DFT results

In experiments on ZnSiAs2 (I-42d), the density is 4.7 g/cm³ (chalcopyrite). Calculations on chalcopyrite zinc silicon diarsenide with r2SCAN+rVV10 yield a crystal density of 4.76 g/cm^3, an energy above the lowest-energy combination of other phases of -112 meV/atom and an E$_{coh}$ of 3.42 eV per atom.